First-principles data

Within r²SCAN with HSE06 band edges, a substitutional magnesium impurity at the gallium site (Mg$_{\mathrm{Ga}}$) in Ga$_{2}$SiS (I$\bar{4}$2d) (optimal growth conditions for forming the defect) is found to have a formation energy at the VBM for charge state +1 of 1.94 eV, a formation energy at the VBM for charge state 0 of 2.11 eV and a formation energy at the VBM for charge state -1 of 2.88 eV.

A substitutional nitrogen impurity at the phosphorus site (N$_{\mathrm{P}}$) in SrCaP$_{2}$ (P$\bar{6}$2m) (4h site at (1/3, 2/3, 0.31), under growth conditions most favorable to the defect) was studied in r²SCAN+rVV10 with HSE06 band edges (remark: further charges may be stable), where its formation energy at the VBM for charge state +2 equals 2.48 eV, its formation energy at the VBM for charge state +1 equals 1.77 eV and its formation energy at the VBM for charge state 0 equals 2.06 eV.

A substitutional nitrogen impurity at the tellurium site (N$_{\mathrm{Te}}$) in rock-salt SrTe (optimal growth conditions for forming the defect) was studied in r²SCAN+rVV10 with HSE06 band edges (remark: further charges may be stable), where its formation energy at the VBM for charge state +2 equals 1.80 eV, its formation energy at the VBM for charge state +1 equals 2.22 eV, its formation energy at the VBM for charge state 0 equals 2.56 eV and its formation energy at the VBM for charge state -1 equals 3.49 eV.

Within r²SCAN with HSE06 band edges, a substitutional nitrogen impurity at the selenium site (N$_{\mathrm{Se}}$) in Cu$_{2}$GaAlSe$_{4}$ (I$\bar{4}$2m) (optimal growth conditions for forming the defect) (remark: further charges may be stable) is found to have a formation energy at the VBM for charge state 0 of 2.52 eV and a formation energy at the VBM for charge state -1 of 2.90 eV.

Antisite selenium on the phosphorus sublattice (Se$_{\mathrm{P}}$) in CdInPSe (R3m) (optimal growth conditions for forming the defect) was studied in r²SCAN+rVV10 with HSE06 band edges, where its formation energy at the VBM for charge state +1 equals -0.96 eV and its formation energy at the VBM for charge state 0 equals 0.39 eV.

Within r²SCAN+rVV10 with HSE06 band edges, interstitial H in MgHgCd2Se4 (I-42m) (in the growth that favours it most) is found to have a formation energy at the VBM for charge state +1 of 0.33 eV, a formation energy at the VBM for charge state 0 of 1.92 eV and a formation energy at the VBM for charge state -1 of 3.65 eV.

Within r²SCAN+rVV10 with HSE06 band edges, a substitutional carbon impurity at the phosphorus site (C$_{\mathrm{P}}$) in zinc-blende InP (optimal growth conditions for forming the defect) is found to have a formation energy at the VBM for charge state 0 of 3.07 eV and a formation energy at the VBM for charge state -1 of 3.12 eV.

A substitutional fluorine impurity at the oxygen site (F$_{\mathrm{O}}$) in calcium titanate-type MgAl$_{2}$O$_{4}$ (Wyckoff 4c, x = 0, y = 0.45, z = 0.25, in the chemical potential limit that most favors the defect) was studied in r²SCAN with HSE06 band edges (remark: further charges may be stable), where its formation energy at the VBM for charge state +1 equals -3.60 eV and its formation energy at the VBM for charge state -1 equals 10.75 eV.

Within r²SCAN with HSE06 band edges, a tellurium-site vacancy (V$_{\mathrm{Te}}$) in Sc$_{6}$TeO$_{12}$ (R$\bar{3}$) (optimal growth conditions for forming the defect) (remark: further charges may be stable) is found to have a formation energy at the VBM for charge state +4 of 2.92 eV, a formation energy at the VBM for charge state +3 of 3.80 eV, a formation energy at the VBM for charge state +2 of 5.48 eV, a formation energy at the VBM for charge state +1 of 7.25 eV, a formation energy at the VBM for charge state 0 of 9.23 eV and a formation energy at the VBM for charge state -1 of 11.22 eV.

Within r²SCAN with HSE06 band edges, a zinc-site vacancy (v$_{\mathrm{Zn}}$) in α-Zn$_{2}$V$_{2}$O$_{7}$ (C2/c) (optimal growth conditions for forming the defect) is found to have a formation energy at the VBM for charge state +4 of 1.78 eV, a formation energy at the VBM for charge state +3 of 1.48 eV, a formation energy at the VBM for charge state +2 of 1.68 eV, a formation energy at the VBM for charge state +1 of 2.05 eV and a formation energy at the VBM for charge state -2 of 6.46 eV.

Within r²SCAN with HSE06 band edges, a substitutional aluminum impurity at the silicon site (Al$_{\mathrm{Si}}$) in chalcopyrite-type ZnSiP$_{2}$ (optimal growth conditions for forming the defect) is found to have a formation energy at the VBM for charge state 0 of 1.08 eV and a formation energy at the VBM for charge state -1 of 1.12 eV.

A substitutional rhenium impurity at the tungsten site (Re$_{\mathrm{W}}$) in W$_{2}$MoSe$_{6}$ (P$\bar{6}$m2) (optimal growth conditions for forming the defect) was studied in r²SCAN+rVV10 with HSE06 band edges, where its formation energy at the VBM for charge state +1 equals -0.07 eV and its formation energy at the VBM for charge state -1 equals 2.43 eV.

A substitutional zirconium impurity at the hafnium site (Zr$_{\mathrm{Hf}}$) in Hf$_{3}$N$_{4}$ (C2/m) (4i, frac. coords. 0.23 0 0.73, growth conditions minimizing the defect's E$_{form}$) was studied in r²SCAN with HSE06 band edges, where its formation energy at the VBM for charge state 0 equals 0.20 eV.

A lithium interstitial defect (Li$_{\mathrm{i}}$) in calcite-type ZnCO$_{3}$ (optimal growth conditions for forming the defect) was studied in r²SCAN with HSE06 band edges (remark: further charges may be stable), where its formation energy at the VBM for charge state +1 equals -1.00 eV and its formation energy at the VBM for charge state 0 equals 3.48 eV.

A substitutional zirconium impurity at the lutetium site (Zr$_{\mathrm{Lu}}$) in SrLu$_{2}$O$_{4}$ (Pnma) (Wyckoff 4c, x = 0.08, y = 0.25, z = 0.89, in the chemical potential limit that most favors the defect) was studied in r²SCAN with HSE06 band edges (remark: further charges may be stable), where its formation energy at the VBM for charge state +1 equals -3.98 eV and its formation energy at the VBM for charge state 0 equals 0.64 eV.

Within r²SCAN+rVV10 with HSE06 band edges, Cd on Se's site in zinc-blende CdSe (F-43m) (in the growth that favours it most) is found to have a formation energy at the VBM for charge state +2 of -0.18 eV.

A substitutional niobium impurity at the silicon site (Nb$_{\mathrm{Si}}$) in MgSiAsP (Cc) (optimal growth conditions for forming the defect) was studied in r²SCAN with HSE06 band edges, where its formation energy at the VBM for charge state +1 equals 1.58 eV, its formation energy at the VBM for charge state 0 equals 2.45 eV, its formation energy at the VBM for charge state -1 equals 4.21 eV and its formation energy at the VBM for charge state -2 equals 6.98 eV.

Within r²SCAN with HSE06 band edges, a substitutional nitrogen impurity at the oxygen site (N$_{\mathrm{O}}$) in BaLa$_{2}$PdO$_{5}$ (P4/mbm) (8k site at (0.36, 0.86, 0.24), growth conditions most favorable to the defect) is found to have a formation energy at the VBM for charge state 0 of 3.37 eV and a formation energy at the VBM for charge state -1 of 5.21 eV.

A substitutional lanthanum impurity at the strontium site (La$_{\mathrm{Sr}}$) in Sr$_{3}$Al$_{2}$As$_{4}$ (C2/c) (4e (0, 0.1, 0.25), under optimal growth conditions for forming this defect) was studied in r²SCAN+rVV10 with HSE06 band edges, where its formation energy at the VBM for charge state +1 equals -0.42 eV, its formation energy at the VBM for charge state -1 equals 3.07 eV and its formation energy at the VBM for charge state -2 equals 5.15 eV.

A substitutional zinc impurity at the copper site (Zn$_{\mathrm{Cu}}$) in CuC$_{2}$N$_{3}$ (Cmcm) (Δμ from equilibrium with the host's decomposition products) was studied in r²SCAN+rVV10 with HSE06 band edges, where its formation energy at the VBM for charge state +1 equals -1.09 eV, its formation energy at the VBM for charge state 0 equals 1.34 eV and its formation energy at the VBM for charge state -1 equals 4.15 eV.

A substitutional lithium impurity at the zinc site (Li$_{\mathrm{Zn}}$) in clinopyroxene CaZnGe$_{2}$O$_{6}$ (C2/c) (optimal growth conditions for forming the defect) was studied in r²SCAN with HSE06 band edges (remark: further charges may be stable), where its formation energy at the VBM for charge state 0 equals 2.23 eV and its formation energy at the VBM for charge state -1 equals 3.21 eV.

Within r²SCAN+rVV10 with HSE06 band edges, antisite antimony on the zinc sublattice (Sb$_{\mathrm{Zn}}$) in chalcopyrite ZnSiSb$_{2}$ (optimal growth conditions for forming the defect) (remark: further charges may be stable) is found to have a formation energy at the VBM for charge state +3 of 1.75 eV, a formation energy at the VBM for charge state +2 of 1.57 eV, a formation energy at the VBM for charge state +1 of 1.72 eV, a formation energy at the VBM for charge state 0 of 2.48 eV, a formation energy at the VBM for charge state -1 of 3.06 eV and a formation energy at the VBM for charge state -2 of 4.27 eV.

A substitutional lanthanum impurity at the barium site (La$_{\mathrm{Ba}}$) in Ba$_{2}$YGaTe$_{5}$ (Cmc2$_{1}$) (4a site (0, 0.13, 0.36), most favorable growth conditions for the defect) was studied in r²SCAN+rVV10 with HSE06 band edges, where its formation energy at the VBM for charge state +1 equals -0.80 eV and its formation energy at the VBM for charge state 0 equals 0.27 eV.

Within r²SCAN+rVV10 with HSE06 band edges, F on S's site in As2Se2S (C2/m) (in the growth that favours it most) is found to have a formation energy at the VBM for charge state +1 of -0.08 eV, a formation energy at the VBM for charge state 0 of 0.96 eV and a formation energy at the VBM for charge state -1 of 1.40 eV.

F on S's site in Cu2Ga2TeS3 (C2) (site 4c at 0.25 0.28 0.75, in the growth that favours it most) was studied in r²SCAN with HSE06 band edges, where its formation energy at the VBM for charge state +1 equals 0.50 eV, its formation energy at the VBM for charge state 0 equals 1.95 eV, its formation energy at the VBM for charge state -1 equals 2.94 eV, its formation energy at the VBM for charge state -2 equals 5.05 eV and its formation energy at the VBM for charge state -3 equals 7.21 eV.

As on Se's site in Mg2P2Se6 (R-3) (in the growth that favours it most) was studied in r²SCAN+rVV10 with HSE06 band edges, where its formation energy at the VBM for charge state +2 equals 1.28 eV, its formation energy at the VBM for charge state +1 equals 1.13 eV, its formation energy at the VBM for charge state 0 equals 1.54 eV and its formation energy at the VBM for charge state -1 equals 2.74 eV.

A substitutional molybdenum impurity at the tungsten site (Mo$_{\mathrm{W}}$) in tungstenite (WS$_{2}$) (P6$_{3}$/mmc) (optimal growth conditions for forming the defect) was studied in r²SCAN+rVV10 with HSE06 band edges, where its formation energy at the VBM for charge state 0 equals -0.03 eV and its formation energy at the VBM for charge state -1 equals 1.91 eV.

Al on Zn's site in MgHgZn2S4 (I-42m) (in the growth that favours it most) was studied in r²SCAN with HSE06 band edges, where its formation energy at the VBM for charge state +1 equals -1.43 eV, its formation energy at the VBM for charge state 0 equals 1.22 eV and its formation energy at the VBM for charge state -1 equals 4.42 eV.

Within r²SCAN with HSE06 band edges, a substitutional selenium impurity at the arsenic site (Se$_{\mathrm{As}}$) in Ca$_{4}$AsPO (I4mm) (optimal growth conditions for forming the defect) is found to have a formation energy at the VBM for charge state +1 of -1.28 eV and a formation energy at the VBM for charge state 0 of 0.74 eV.

Antisite nitrogen on the gallium sublattice (N$_{\mathrm{Ga}}$) in α-GaN (optimal growth conditions for forming the defect) was studied in r²SCAN with HSE06 band edges, where its formation energy at the VBM for charge state +2 equals 6.52 eV, its formation energy at the VBM for charge state +1 equals 7.26 eV and its formation energy at the VBM for charge state 0 equals 9.21 eV.

Ga vacancy in Ag2CdZn3Ga2S8 (P1) (site 1a at 0.49 0.34 1.0, in the growth that favours it most) was studied in r²SCAN with HSE06 band edges, where its formation energy at the VBM for charge state +3 equals 1.34 eV, its formation energy at the VBM for charge state +2 equals 1.29 eV, its formation energy at the VBM for charge state +1 equals 1.65 eV, its formation energy at the VBM for charge state 0 equals 2.56 eV, its formation energy at the VBM for charge state -1 equals 3.62 eV and its formation energy at the VBM for charge state -2 equals 5.33 eV.

Within r²SCAN with HSE06 band edges, antisite lithium on the calcium sublattice (Li$_{\mathrm{Ca}}$) in LiCa$_{7}$Ge$_{3}$H$_{3}$ (Pnma) (8d site (0.18, 0.12, 0.55), growth conditions most favorable to the defect) (remark: further charges may be stable) is found to have a formation energy at the VBM for charge state -1 of 0.82 eV.